DFT results

1. thermal ALD of Ru on Ru(0001) using Ru(tmm)(CO)3 and CH3CH(CH3)OH, doses: 10 Pa for 2 s then 100 Pa for 10 s, with 5 s purges, tmm: trimethylenemethane: a mean-field microkinetic model on rev-vdW-DF2 (worse than guessing on published processes) (remark: this model missed its lab check; the model has no sink for the precursor's carbon, so any that stays limits growth; unlimited, CVD-like growth from an endless supply of gas, with solid C favoured; the precursor alone deposits more if its residues can form a compound) net growth per cycle of ruthenium at a deposition temperature of 400 °C 0.34 atoms/nm²